Simulation summary

H interstitial at the interface of coherently strained Si0.75Ge0.25 on Si(001), 8.3 Å into the Si0.75Ge0.25 from interface 1, bonded to 2 Si at charge +1, bonded to 1 Si at charge -1 by hybrid DFT (HSE06) (remark: one site in one model; a metastable level; this method missed its lab check) -> defect transition level above the valence band of Si0.75Ge0.25 for charge +1 → 0, without lattice relaxation after the transition 0.75 eV, relaxation energy after the vertical transition from charge +1 to 0 0.05 eV, defect transition level above the valence band of Si0.75Ge0.25 for charge 0 → +1, without lattice relaxation after the transition 0.66 eV, relaxation energy after the vertical transition from charge 0 to +1 0.05 eV, offset ΔQ of the potential energy minima in the configuration coordinate diagram, +1/0 0.9 amu^½ Å
EtOH adsorbed on α-cristobalite SiO2(101) with 2.4 OSiMe3 and 2.4 OH per nm², coverage 0.61 per nm², intact by RPA+rSE@PBEsol//r2SCAN+rVV10 (remark: not checked against measurements; one of several forms of this termination) -> adsorbate binding energy E_b (more negative = stronger binding) -0.78 eV
clean Mo(110), ordered monolayer of the phosphonic acid C12H11O3P (R-PO(OH)2 → RPO3H* + ½ H2, R = biphenyl-4-yl), 4.09 molecules per nm², 2 per cell by rev-vdW-DF2 (remark: this kind of calculation missed its lab check) -> height of the monolayer's topmost atom above that of the uncoated surface, excluding hydrogen atoms 11.5 Å
clean silicon (001) 2×1 surface under an equibiaxial in-plane strain of −3.0%, reaction Sb (adatom) + Si (top layer) → Sb (top layer) + Si (adatom) (an adatom's exchange into the top layer), 2.22 nm² cell by rev-vdW-DF2//r2SCAN+rVV10 (remark: not checked against measurements) -> reaction energy (ΔE_rxn) -0.15 eV